Computed values

Q: What does SCAN give for HfZrAl6 (Cmcm, No. 63) (remark: doubtful: it includes the strain energy of another functional's geometry)?
A: The energy of mixing from ZrAl3 and HfAl3 in the Fmmm structure is 0.923 meV/atom.